First-principles data

[PET-MAD-S 1.6 (machine-learned potential)] cubic RbCdF3 [Pm-3m]: mean atomic volume = 17.1 Å³ per atom
[HSE06@PBE] In3GaSe4 [P3m1], -2% uniaxial strain along [11-20]: theoretical band gap = 1.13 eV
[DFT (r2SCAN)] CuPt-ordered GaP0.5As0.5: mean atomic volume = 21.4 Å³ per atom
[DFT (PBE)] rhombohedral AlFeBi2O6 [R3, rhombohedral], +1% axial strain in the [0001] direction (remark: doubtful): effective mass of electrons = 5.68 m_0
[r2SCAN+rVV10] monoclinic SnInAu4 [C2, monoclinic]: theoretical band gap = 0.00 eV
[WC] beta-LaSc3B4O12 [R32], -3% uniaxial strain along [1-100]: theoretical band gap = 4.27 eV
[DFT (PBE)] trigonal Bi2O3 [P-3m1, trigonal], under 3 GPa pressure: lowest ω_opt(Γ) (< 0 if imaginary) = 64.50 cm-1
[PBEsol+D3(BJ)] rhombohedral ordered AlAs0.5P0.5 [R3m, rhombohedral]: lowest ω_opt(Γ) (< 0 if imaginary) = 80.80 cm-1